First-principles data

* 2H-moly disulfide (P63/mmc), defect pair of oxygen replacing sulfur and oxygen replacing sulfur, 2H structure, lattice constants fixed to experiment, defect charge 0, point group D_3h: hybrid DFT (HSE06) O–Mo separation averaged over 3 neighbouring Mo atoms around the defect's other O atom 2.049 angstrom, average distance between one of the two defect O atoms and 3 neighboring Mo atoms 2.049 angstrom